DFT results

InCsC2O6 (space group #148), temperature: 300 | Boltzmann equation in PET-MAD, on a structure that the potential relaxed and DFT didn't | share of the lattice thermal conductivity that is tunnelling between modes at 300 K by the Boltzmann equation in a learned potential 12 % | share of the heat-carrying phonons' scattering that is by four-phonon collisions at 300 K by the Boltzmann equation in a learned potential 23 % | free path beyond which half of the heat is carried at 300 K by the Boltzmann equation in a learned potential 10.8 nm
ReMoTi (space group #164) | DFT (r2SCAN) | mean absorption of a small sphere in water from 700 to 1350 nm 4.2 μm² per μm³ | mean absorption of a small sphere in water from 400 to 700 nm 10.7 μm² per μm³
Ag3B6O10I (space group R3m) | hybrid DFT (HSE06) | computed band gap 3.53 eV
NbAgO3 (space group #167) | DFT (r2SCAN) | density 6.82 g/cm³ | cohesive energy 5.64 eV/atom; vs expt.: NbAgO3 (phase not stated): density 6.8 g/cm³ (theoretical (X-ray) density)